DFT results

crystal & space group & case & functional & remark & result \\
\hline
initially bare α-MoO3(010), after adsorbing 3.1 HCl per nm² & - & 1.29 nm² cell & r²SCAN+rVV10 & a rebuilt layer, which a real surface needn't reach; the slab may be too thin & mean atoms-in-molecules (AIM) charge by Bader partitioning for added Cl with Mo coordination number 1 -0.46 e; mean bonded Cl-Mo interatomic distance, added Cl attached to 1 Mo 2.373 angstrom \\
HfSiO₄ & I4₁/amd, #141 & Ni on the Hf site, charge -1, spin 3/2, about Cs symmetry & r²SCAN on HSE06 geometries & - & integrated spin density summed over all Hf sites 0.01 electrons; integrated spin density summed over all Ni sites 2.07 electrons; integrated spin density summed over all O sites 0.91 electrons; integrated spin density summed over all Si sites 0.02 electrons \\
a single Re adatom on bare β-Mo2N(001) & - & - & rev-vdW-DF2 & the same calculation in r2SCAN+rVV10 missed its lab check on metal adatoms; functionals disagree on its spin; one such structure, met by chance & E_ad from the free atom, after surface incorporation or rearrangement -6.186 eV \\
In-Ga-Zn oxide (amorphous, 10:1:1 metal atomic ratio) & - & In atom (bonded to 5 O; 3.51 Å from the defect) at an O vacancy with one H 2.7 Å away (charge -1; as H on metal; the missing O was bonded to 3 In; the metals nearest to the vacant site are Ga at 1.6 Å, In at 2.1 Å, In at 2.1 Å, In at 2.2 Å and In at 3.9 Å) & r2SCAN meta-GGA & such values missed their lab check, which had only other elements; a learned potential made the glass; it may ionize in a larger cell; metals trap two of the electrons, and in HSE06 such forms are almost never as stable as charge +1 & ¹¹⁵In quadrupolar coupling constant C_Q 187 MHz; electric-field-gradient (EFG) asymmetry η 0.79 \\
amorphous In-Ga-Zn oxide (In:Ga:Zn = 3:2:1) & - & In atom (bonded to 6 O at 2.15 to 2.30 Å), defect-free, quenched sample 8 & r²SCAN with semicore states & such values missed their lab check, which had only other elements; a learned potential made the glass & ¹¹⁵In quadrupolar coupling constant C_Q 153 MHz \\
amorphous In-Ga oxide (In:Ga = 1:2) & - & O atom (bonded to 2 In and 1 Ga; 3.92 Å from the defect) at interstitial H (charge +1; as a hydroxyl; nearest metals Ga at 2.3 Å, Ga at 2.4 Å, In at 2.5 Å, Ga at 3.0 Å and In at 3.0 Å) & LAK on r²SCAN geometries & such values missed their lab check; a learned potential made the glass; the sign means little, as η is near 1 & ¹⁷O QCC (C_Q) 3.72 MHz \\
GeS₂ in non-crystalline form & - & one Ne atom, at one cell's lowest site, centred 3.33 Å from the nearest atom of the undisturbed glass, closest contact Ne to S 3.34 Å & rev-vdW-DF2 on r²SCAN+rVV10 geometries & not checked against measurements; a learned potential made the glass & ΔE_sol (free gas → dissolved state, negative if exothermic) -0.08 eV \\
zinc-blende AlAs & F-43m & C on As's site next to interstitial H, charge -2, C2v symmetry, local vibrational mode: the 8th highest of 14, mostly of atoms other than the defect's H and C, in a phonon gap & r2SCAN meta-GGA & - & fractional contribution to the mode's kinetic energy from the larger contributor of 2 aluminum atoms 1.98 Å from the defect's carbon 0.18; kinetic energy distribution (KED) fraction for the more weakly contributing of 2 Al atoms located 1.98 Å from the defect C 0.18; fractional contribution to the mode's kinetic energy from the larger contributor of 2 aluminum atoms 1.79 Å from the defect's hydrogen 0.10; kinetic energy distribution (KED) fraction for the more weakly contributing of 2 Al atoms located 1.79 Å from the defect H 0.09 \\
subsurface interstitial F under the Sc-terminated ScSi(010) surface & - & axes c < a < b, the most weakly bound atom of an adsorbed layer of 10.3 F atoms/nm² (6 per cell), with the others left on the surface, most stable site up to 2.15 Å deep & rev-vdW-DF2 & metastable, as a structure with another adatom moved lies lower & F vib. freq. (fixed host, min. of 3 modes) 151 cm⁻¹; F local vibrational mode (LVM) frequency, middle of three, host frozen 160 cm⁻¹; wavenumber ν̃ of the highest of three localised fluorine vibrations in a static lattice 573 cm⁻¹ \\
HCl* → Cl* + H* on Si-terminated NbSi₂(101̄2) with 13.7 O/nm² precoverage & - & 1.53 nm² cell & rev-vdW-DF2 & this method missed its lab check on clean surfaces' barriers; the layer has a lower arrangement that the search missed; the surface itself rearranges; counts from the reactant's rearranged layer; the top may be too high, as its layer is in a higher form than the reactant's; may include a further rebuilding of the surface; a lower path, on which other bonds change too, may exist; any barrier to entering the layer is left out; no saddle, as the path falls straight to the products & maximum energy along the proposed reaction path, relative to the gas-phase reactant -0.14 eV \\
In-Ga-Zn oxide (amorphous, 3:1:1 metal atomic ratio) & - & 12 non-hydroxyl O atoms (those within 4 Å of the defect) at interstitial H (charge -1; as a hydroxyl; nearest metals Zn at 2.6 Å, In at 2.9 Å, In at 2.9 Å, Ga at 3.0 Å and In at 3.1 Å) & r2SCAN meta-GGA & not checked against measurements; a learned potential made the glass; it may ionize in a larger cell; metals trap two of the electrons, and in HSE06 such forms are almost never as stable as charge +1; without the cell's charged background, about 0.2 eV higher per unit of positive charge & average O 1s XPS binding-energy shift (initial-state approximation, referenced to the same atoms without the defect) -0.07 eV \\
initially bare cubic TaN(100), then modified (N replaced by 3 F: 2.6 per nm²) & - & recoil ejection of F from the surface, kick along the outward normal to the F atom, which has 1 F-Ta bond to the surface and is outermost, 0.77 nm² cell at 0 K, one trajectory after a recoil of 6.487 eV & r²SCAN molecular dynamics & the fragment may still share charge with the slab where its flight was stopped & perpendicular kinetic energy E_⊥ of F at 6.93 fs 4.99 eV; perpendicular kinetic energy E_⊥ of F at 15.22 fs 3.25 eV; perpendicular kinetic energy E_⊥ of F at 23.66 fs 2.25 eV; perpendicular kinetic energy E_⊥ of F at 35.86 fs 1.60 eV; perpendicular kinetic energy E_⊥ of F at 49.9 fs 1.29 eV \\
amorphous SiO₂ surface with OH at an areal density of 4.1 nm⁻² & - & Zr atom (in C2H6NZr; bonded to N, and to 4 O of the surface) of the adsorbed product of the step O-H* + (O)2Zr(NMe2)2* → (O)3Zr(NMe2)* + HNMe2 (earlier: Zr(NMe2)4 binds at O-H and loses NMe2 as HNMe2, then the grafted group loses NMe2 as HNMe2 to another O-H), coverage 0.69 per nm² & PBEsol ΔSCF on r²SCAN+rVV10 geometries & its lab check passed, but had no case like this; one small patch, and a learned potential made the glass; the surface is metastable, as it has a lower form; its calibration, in a metal, may not carry over; the product may have lower forms; less sure for a transition metal in a compound & BE(Zr 3d5/2) relative to E_vac of the surface prior to adsorption (single-line experimental calibration) 187.39 eV \\
baddeleyite-type HfO₂ & - & defect pair of Sc on the Hf site and Mg on the Hf site, charge 0, spin 1/2, about C1 symmetry, nucleus: Mg with 7 O at 2.00 to 2.44 Å, part of the defect, 2.44 Å from the atom with the most spin & PBEsol on HSE06 geometries & - & net unpaired spin inside the atomic Voronoi polyhedron 0.004 electrons \\
amorphous Ga-Zn oxide (Ga:Zn = 1:2) & - & O atom (bonded to 1 Ga and 2 Zn at 1.83 to 2.00 Å), defect-free, quenched sample 6 & LAK on r²SCAN geometries & such values missed their lab check; a learned potential made the glass & ¹⁷O QCC (C_Q) 4.49 MHz \\
amorphous ternary oxide containing indium and zinc in a mole ratio of 1 to 5 & - & O atom (bonded to 4 Zn; 3.83 Å from the defect) at interstitial H (charge -1; as a hydroxyl; nearest metals Zn at 2.4 Å, Zn at 2.5 Å, Zn at 2.7 Å, Zn at 2.8 Å and In at 2.8 Å) & r2SCAN meta-GGA & such values missed their lab check; a learned potential made the glass; it may ionize in a larger cell; metals trap two of the electrons, and in HSE06 such forms are almost never as stable as charge +1; includes a lasting rearrangement of the glass & ¹⁷O QCC (C_Q) 3.17 MHz; electric-field-gradient (EFG) asymmetry η 0.59 \\